Simulation summary

HISS gives carbon on the oxygen site with added hydrogen near the interface of a-SiO2 on a-InGaZnO4 (2.5 Å into the amorphous InGaZnO4 from interface 2) (remark: one site in one model; the glass itself may hold the carrier; the passivant doesn't stay bonded at the defect; includes a wider rearrangement of the stack; an unsure charge correction; its depth differs with its charge; the same calculation in HSE06 missed its lab check) an E(+7/+5) − EV, with EV of amorphous InGaZnO4 of 3.03 eV and an E(+5/-1) − EV, with EV of amorphous InGaZnO4 of 3.02 eV.